DFT results

OH-covered a-SiO$_{2}$ with 4.1 OH sites per nm², reaction O-H* + O-Nb(OEt)4* → (O)2Nb(OEt)3* + EtOH (later ligand exchange; following O-H* + Nb(OEt)5 → O-Nb(OEt)4* + EtOH; the grafted Nb is bonded to one O and one OH of the surface), 1.45 nm² cell | transition-state theory on rev-vdW-DF2//r2SCAN+rVV10 (remark: r2SCAN+rVV10 missed its lab check on barriers; one patch of a glass that a learned potential made; the products lie above the transition state) | log₁₀(k/s⁻¹) for barrier crossing at 100 °C: 9.3 | log₁₀(k/s⁻¹) for barrier crossing at 200 °C: 9.9 | log₁₀(k/s⁻¹) for barrier crossing at 300 °C: 10.3 | log₁₀(k/s⁻¹) for barrier crossing at 400 °C: 10.6
aqueous oxidation of the Si-As bond of SiH2(OH)-AsH2 (a cluster model of arsenic-doped silicon) by H2O2 with F⁻, 3 further explicit waters, etchant at 1 mol/L, its parts already together, multistep oxidation | ωB97M-V/SMD//B3LYP-D4 (remark: this method missed its lab check) | Gibbs free energy of the reactant complex relative to the separated reactants at 25 °C: 12.7 kJ mol⁻¹ | ΔG of TS1 for Si-F bond formation at 25 °C with respect to the separate reactants: 37.7 kJ mol⁻¹ | ΔG of the first intermediate (adduct) vs. separated reactants at 25 °C: 17.5 kJ mol⁻¹ | Gibbs free energy of TS2 (Si–As bond cleavage) relative to the separated reactants at 25 °C: 21.1 kJ mol⁻¹ | Gibbs free energy of the second intermediate (bond cleaved, new group on the central atom) relative to the separated reactants at 25 °C: 11.7 kJ mol⁻¹ | Gibbs energy of the third transition state relative to the separated reactants (As-O forms, O-O breaks and 2 H transfers, 25 °C): 71.4 kJ/mol
amorphous La$_{2}$O$_{3}$ network, reaction La-O + H2O → La-OH + H-O of one molecule with one La-O bond, at one 2.34 Å bond picked as typical, with the attacked La bonded to 7 O, and the leaving O to 4 La at angles of 96°, 102° and 102° to the bond | r2SCAN+rVV10 (remark: a learned potential made the glass; other bonds change too) | zero-point contribution to the precursor-state energy (referenced to the gas-phase molecule and pristine glass): 0.09 eV
amorphous HfO2 with 6.7 F per nm², surface Hf atom (bonded to 5 O and F, and to Ru of the adsorbate; 3.3 Å below the adsorbate-free surface's top heavy atom) beside intact adsorbed RuCp2, coverage 0.84 per nm² | HSE06 ΔSCF on r2SCAN+rVV10 geometries (remark: its lab check passed, but had no case like this; one small patch, and a learned potential made the glass; the surface is metastable, as it has a lower form; its calibration, in a metal, may not carry over; less sure for a transition metal in a compound) | Hf 4f7/2 BE (vs. E$_{vac}$ of the adsorbate-free surface, one-point calibration to experiment): 22.63 eV
fluorinated bixbyite In2O3(111), with 3.4 F per nm², reaction In* + 3 F* + 3 NH3(g) → In vacancy + In(NH2)3(g) + 3 HF(g) at a top In atom (originally bonded to 3 O and 3 F), 1.78 nm² cell | ωB97M-V//r2SCAN+rVV10 (remark: r2SCAN+rVV10 missed its lab check on which materials etch) | energy of the overall reaction per atom removed: 8.16 eV
reaction AlCl3* → AlCl2* + Cl* on Al-terminated γ-TiAl(110) precovered with 8.8 Cl per nm², 1.37 nm² cell | harmonic transition-state theory on optB88-vdW//rev-vdW-DF2 (remark: the same calculation in rev-vdW-DF2 missed its lab check on clean surfaces' barriers; the surface itself rearranges; the layer rearranges into a higher form than its reference, and a lower one may exist; an adsorbed state may be short-lived; the layer has a lower arrangement that the search missed; the search may have missed a lower arrangement of the layer; may include a further rebuilding of the surface; the layer is metastable; only an estimate, as no saddle converged; may be too fast, as any rise to the separated fragments isn't counted) | log10 of the forward rate constant in s⁻¹ at 200 °C: -0.1 | log10 of the forward rate constant in s⁻¹ at 300 °C: 2.1 | log10 of the forward rate constant in s⁻¹ at 400 °C: 3.7
the gas-phase insertion MoH2(EtCp)2 + SiH2 → MoH(EtCp)2(SiH3) | transition-state theory with Eckart tunneling on ωB97M-V//ωB97X-D3(BJ) (remark: this method missed its lab check on rates; in ωB97M-V at 300 °C it's limited by collisions, so only an upper bound; overstated, as the saddle lies below the reactants; may be far slower at low pressure) | log10 rate constant (cm3 molecule-1 s-1, 100 °C, high-P limit): -9.4 | log10 rate constant (cm3 molecule-1 s-1, 200 °C, high-P limit): -9.3 | log10 rate constant (cm3 molecule-1 s-1, 300 °C, high-P limit): -9.3 | log10 rate constant (cm3 molecule-1 s-1, 400 °C, high-P limit): -9.5
a free-standing (101) film of 6 cation layers cut from tetragonal (P42/nmc) ZrO2, indexed on a 3.6 × 3.6 × 5.2 Å cell, bare, doped with 2 Sm for Zr and 1 O vacancy per 45 Å² cell, dopants in the outermost cation layer | one-shot HSE06 on r2SCAN+rVV10 orbitals and geometries (remark: not checked against measurements) | energy of solution of Sm from cubic bixbyite Sm$_{2}$O$_{3}$, releasing monoclinic ZrO$_{2}$: -0.850 eV per Sm